First-principles data

[HSE06 with spin–orbit coupling] IrAsP (P21/c): undoped electrical conductivity over relaxation time along the best-conducting direction at 600 K = 2.7e-05 ×10¹⁸ per Ω m s, undoped electrical conductivity over relaxation time along the best-conducting direction at 900 K = 0.0037 ×10¹⁸ per Ω m s, second-largest principal value of intrinsic σ/τ at 600 K = 2.1e-05 ×10¹⁸ per Ω m s, second-largest principal value of intrinsic σ/τ at 900 K = 0.0028 ×10¹⁸ per Ω m s, electrical conductivity divided by relaxation time (undoped, third-best conducting axis, 600 K) = 1e-05 ×10¹⁸ per Ω m s, electrical conductivity divided by relaxation time (undoped, third-best conducting axis, 900 K) = 0.0016 ×10¹⁸ per Ω m s
[r²SCAN with spin–orbit coupling] Th₂N₂Te (No. 139): σ/τ (undoped, 900 K) = 0.00021 ×10¹⁸ per Ω m s
[r²SCAN with spin–orbit coupling] CuInZrSeS₂ (No. 63) (remark: The undoped crystal's own electrons and holes change the coefficient by 10 μV/K or more up to 10¹⁸ per cm³ at 600 K and up to 10¹⁹ at 900 K, and the second set's often at heavier doping and lower temperature too. Those values hang on the gap, and on giving electrons and holes the same relaxation time. r2SCAN usually makes a gap too narrow. HSE06 gives these bands a gap of 1.06 eV): intrinsic electrical conductivity in the a direction divided by the relaxation time at 300 K = 2.5e-05 ×10¹⁸ per Ω m s, intrinsic electrical conductivity in the a direction divided by the relaxation time at 600 K = 0.041 ×10¹⁸ per Ω m s, intrinsic electrical conductivity in the a direction divided by the relaxation time at 900 K = 0.61 ×10¹⁸ per Ω m s, intrinsic σ/τ along b at 300 K = 1.8e-06 ×10¹⁸ per Ω m s, intrinsic σ/τ along b at 600 K = 0.0039 ×10¹⁸ per Ω m s, intrinsic σ/τ along b at 900 K = 0.068 ×10¹⁸ per Ω m s
[HSE06 with spin–orbit coupling] ZnWN₂ (No. 186): σ/τ (undoped, 300 K) = 0.0021 ×10¹⁸ per Ω m s, σ/τ (undoped, 600 K) = 0.18 ×10¹⁸ per Ω m s, σ/τ (undoped, 900 K) = 1.0 ×10¹⁸ per Ω m s
[r²SCAN with spin–orbit coupling] orthorhombic Ba₂In₂O₅: intrinsic electrical conductivity in the a direction divided by the relaxation time at 900 K = 0.00075 ×10¹⁸ per Ω m s, intrinsic σ/τ along b at 900 K = 0.00096 ×10¹⁸ per Ω m s, conductivity-to-relaxation-time ratio (undoped, c direction, 900 K) = 0.0011 ×10¹⁸ per Ω m s
[r²SCAN with spin–orbit coupling] SrAu2P4 (Fddd) (remark: The undoped crystal's own electrons and holes change the coefficient by 10 μV/K or more up to 10¹⁸ per cm³ at 300 K, up to 10¹⁹ at 600 K and up to 10²⁰ at 900 K, and the second set's often at heavier doping and lower temperature too. Those values hang on the gap, and on giving electrons and holes the same relaxation time. r2SCAN usually makes a gap too narrow. HSE06 gives these bands a gap of 0.45 eV): conductivity-to-relaxation-time ratio (undoped, c direction, 300 K) = 0.016 ×10¹⁸ per Ω m s, conductivity-to-relaxation-time ratio (undoped, c direction, 600 K) = 0.25 ×10¹⁸ per Ω m s, conductivity-to-relaxation-time ratio (undoped, c direction, 900 K) = 0.70 ×10¹⁸ per Ω m s
[r²SCAN with spin–orbit coupling] ordered Ba₀.₅Ca₀.₅As (No. 187) (remark: The undoped crystal's own electrons and holes change the coefficient by 10 μV/K or more up to 10¹⁸ per cm³ at 300 K, up to 10¹⁹ at 600 K and up to 10²⁰ at 900 K, and the second set's often at heavier doping and lower temperature too. Those values, of which some even have their sign reversed, hang on the gap, and on giving electrons and holes the same relaxation time. r2SCAN usually makes a gap too narrow. HSE06 gives these bands a gap of 0.44 eV): σ/τ (undoped, 300 K) = 0.084 ×10¹⁸ per Ω m s, σ/τ (undoped, 600 K) = 0.93 ×10¹⁸ per Ω m s, σ/τ (undoped, 900 K) = 2.8 ×10¹⁸ per Ω m s
[r²SCAN with spin–orbit coupling] La₃CuSnSe₇ (No. 173): σ/τ (undoped, 900 K) = 0.00061 ×10¹⁸ per Ω m s
[HSE06 with spin–orbit coupling] PdAg2S (Cmcm): intrinsic electrical conductivity in the a direction divided by the relaxation time at 300 K = 26 ×10¹⁸ per Ω m s, intrinsic electrical conductivity in the a direction divided by the relaxation time at 600 K = 25 ×10¹⁸ per Ω m s, intrinsic electrical conductivity in the a direction divided by the relaxation time at 900 K = 25 ×10¹⁸ per Ω m s, intrinsic σ/τ along b at 300 K = 50 ×10¹⁸ per Ω m s, intrinsic σ/τ along b at 600 K = 52 ×10¹⁸ per Ω m s, intrinsic σ/τ along b at 900 K = 56 ×10¹⁸ per Ω m s
[r²SCAN with spin–orbit coupling] Cu₂ZrTeSe₂ (No. 12) (remark: The undoped crystal's own electrons and holes change the coefficient by 10 μV/K or more up to 10¹⁸ per cm³ at 300 K, up to 10¹⁹ at 600 K and up to 10²⁰ at 900 K, and the second set's often at heavier doping and lower temperature too. Those values hang on the gap, and on giving electrons and holes the same relaxation time. r2SCAN usually makes a gap too narrow. HSE06 gives these bands a gap of 0.57 eV): undoped electrical conductivity over relaxation time along the best-conducting direction at 300 K = 0.10 ×10¹⁸ per Ω m s, undoped electrical conductivity over relaxation time along the best-conducting direction at 600 K = 1.9 ×10¹⁸ per Ω m s, undoped electrical conductivity over relaxation time along the best-conducting direction at 900 K = 5.8 ×10¹⁸ per Ω m s, second-largest principal value of intrinsic σ/τ at 300 K = 0.023 ×10¹⁸ per Ω m s, second-largest principal value of intrinsic σ/τ at 600 K = 0.40 ×10¹⁸ per Ω m s, second-largest principal value of intrinsic σ/τ at 900 K = 1.3 ×10¹⁸ per Ω m s
[HSE06 with spin–orbit coupling] Cu₂SiS₃ (No. 44): σ/τ (undoped, 600 K) = 0.00021 ×10¹⁸ per Ω m s, σ/τ (undoped, 900 K) = 0.014 ×10¹⁸ per Ω m s
[r²SCAN with spin–orbit coupling] KLi2As (Pmmn): intrinsic electrical conductivity in the a direction divided by the relaxation time at 600 K = 5.8e-05 ×10¹⁸ per Ω m s, intrinsic electrical conductivity in the a direction divided by the relaxation time at 900 K = 0.0046 ×10¹⁸ per Ω m s, intrinsic σ/τ along b at 600 K = 4.8e-05 ×10¹⁸ per Ω m s, intrinsic σ/τ along b at 900 K = 0.0041 ×10¹⁸ per Ω m s, conductivity-to-relaxation-time ratio (undoped, c direction, 600 K) = 3.3e-05 ×10¹⁸ per Ω m s, conductivity-to-relaxation-time ratio (undoped, c direction, 900 K) = 0.0030 ×10¹⁸ per Ω m s
[r²SCAN with spin–orbit coupling] Y₃O₃S (No. 148) (remark: The undoped crystal's own electrons and holes change the coefficient by 10 μV/K or more up to 10¹⁸ per cm³ at 600 K and up to 10¹⁹ at 900 K, and the second set's often at heavier doping and lower temperature too. Those values, of which some even have their sign reversed, hang on the gap, and on giving electrons and holes the same relaxation time. r2SCAN usually makes a gap too narrow. HSE06 gives these bands a gap of 1.39 eV): σ/τ (undoped, 600 K) = 0.0017 ×10¹⁸ per Ω m s, σ/τ (undoped, 900 K) = 0.056 ×10¹⁸ per Ω m s
[r²SCAN with spin–orbit coupling] Zr₂Pt₂AlSb (No. 122) (remark: The undoped crystal's own electrons and holes change the coefficient by 10 μV/K or more up to 10¹⁸ per cm³ at 900 K, and the second set's often at heavier doping and lower temperature too. Those values hang on the gap, and on giving electrons and holes the same relaxation time. HSE06 gives these bands a gap of 1.33 eV): σ/τ (undoped, 600 K) = 0.00019 ×10¹⁸ per Ω m s, σ/τ (undoped, 900 K) = 0.013 ×10¹⁸ per Ω m s
[HSE06 with spin–orbit coupling] galena (PbS) (No. 225): σ/τ (undoped, 300 K) = 0.0060 ×10¹⁸ per Ω m s, σ/τ (undoped, 600 K) = 0.27 ×10¹⁸ per Ω m s, σ/τ (undoped, 900 K) = 1.2 ×10¹⁸ per Ω m s
[r²SCAN with spin–orbit coupling] antiperovskite Nd₃InC (remark: The undoped crystal's own electrons and holes change the coefficient by 10 μV/K or more up to 10²¹ per cm³ at 300 K, up to 10²¹ at 600 K and up to 10²¹ at 900 K, and the second set's often at heavier doping and lower temperature too. Those values hang on the overlap, and on giving electrons and holes the same relaxation time. r2SCAN can close a real gap. In the DFT code and without spin-orbit coupling, HSE06 gives these bands no gap): σ/τ (undoped, 300 K) = 40 ×10¹⁸ per Ω m s, σ/τ (undoped, 600 K) = 51 ×10¹⁸ per Ω m s, σ/τ (undoped, 900 K) = 64 ×10¹⁸ per Ω m s
[r²SCAN with spin–orbit coupling] PtSnS₄ (No. 12): σ/τ (undoped, 900 K) = 0.0026 ×10¹⁸ per Ω m s
[r²SCAN with spin–orbit coupling] Tb₂O₂Te (No. 139): intrinsic electrical conductivity in the a direction divided by the relaxation time at 900 K = 0.0040 ×10¹⁸ per Ω m s, conductivity-to-relaxation-time ratio (undoped, c direction, 900 K) = 0.00019 ×10¹⁸ per Ω m s
[r²SCAN with spin–orbit coupling] CuAlSnSe4 (I-4) (remark: The undoped crystal's own electrons and holes change the coefficient by 10 μV/K or more up to 10¹⁸ per cm³ at 900 K, and the second set's often at heavier doping and lower temperature too. Those values hang on the gap, and on giving electrons and holes the same relaxation time. r2SCAN usually makes a gap too narrow. HSE06 gives these bands a gap of 1.52 eV): intrinsic electrical conductivity in the a direction divided by the relaxation time at 600 K = 0.00092 ×10¹⁸ per Ω m s, intrinsic electrical conductivity in the a direction divided by the relaxation time at 900 K = 0.035 ×10¹⁸ per Ω m s, conductivity-to-relaxation-time ratio (undoped, c direction, 600 K) = 0.00062 ×10¹⁸ per Ω m s, conductivity-to-relaxation-time ratio (undoped, c direction, 900 K) = 0.021 ×10¹⁸ per Ω m s
[r²SCAN with spin–orbit coupling] TaPtAl (F-43m) (remark: The undoped crystal's own electrons and holes change the coefficient by 10 μV/K or more up to 10¹⁸ per cm³ at 600 K and up to 10¹⁹ at 900 K, and the second set's often at heavier doping and lower temperature too. Those values hang on the gap, and on giving electrons and holes the same relaxation time. HSE06 gives these bands a gap of 1.12 eV): σ/τ (undoped, 600 K) = 0.014 ×10¹⁸ per Ω m s, σ/τ (undoped, 900 K) = 0.24 ×10¹⁸ per Ω m s
[HSE06 with spin–orbit coupling] CsCl-type BaTe: σ/τ (undoped, 900 K) = 0.0017 ×10¹⁸ per Ω m s
[r²SCAN with spin–orbit coupling] half-Heusler LiInSn (F-43m) (remark: The undoped crystal's own electrons and holes change the coefficient by 10 μV/K or more up to 10²⁰ per cm³ at 300 K, up to 10²⁰ at 600 K and up to 10²⁰ at 900 K, and the second set's often at heavier doping and lower temperature too. Those values, of which some even have their sign reversed, hang on the overlap, and on giving electrons and holes the same relaxation time. r2SCAN can close a real gap. HSE06 gives these bands no gap): σ/τ (undoped, 300 K) = 34 ×10¹⁸ per Ω m s, σ/τ (undoped, 600 K) = 38 ×10¹⁸ per Ω m s, σ/τ (undoped, 900 K) = 45 ×10¹⁸ per Ω m s
[r²SCAN with spin–orbit coupling] YbZn2Sb2 (P-3m1) (remark: The undoped crystal's own electrons and holes change the coefficient by 10 μV/K or more up to 10²¹ per cm³ at 300 K, up to 10²¹ at 600 K and up to 10²¹ at 900 K, and the second set's often at heavier doping and lower temperature too. Those values, of which some even have their sign reversed, hang on the overlap, and on giving electrons and holes the same relaxation time. r2SCAN can close a real gap): σ/τ (undoped, 300 K) = 71 ×10¹⁸ per Ω m s, σ/τ (undoped, 600 K) = 110 ×10¹⁸ per Ω m s, σ/τ (undoped, 900 K) = 140 ×10¹⁸ per Ω m s
[r²SCAN with spin–orbit coupling] BaSr2CaSb2O (I4mm) (remark: The undoped crystal's own electrons and holes change the coefficient by 10 μV/K or more up to 10¹⁸ per cm³ at 900 K, and the second set's often at heavier doping and lower temperature too. Those values hang on the gap, and on giving electrons and holes the same relaxation time. r2SCAN usually makes a gap too narrow. HSE06 gives these bands a gap of 1.27 eV): σ/τ (undoped, 600 K) = 0.00015 ×10¹⁸ per Ω m s, σ/τ (undoped, 900 K) = 0.0077 ×10¹⁸ per Ω m s